Calculated properties

rhombohedral lithium niobate [R3c, rhombohedral], Y dopant on a Nb site; DD-RSH-CAM (remark: this charge state isn't settled); Y–O nearest-neighbour bond length for charge 0 2.14 angstrom; distance of the Y atom from the lattice site, charge 0 0.02 angstrom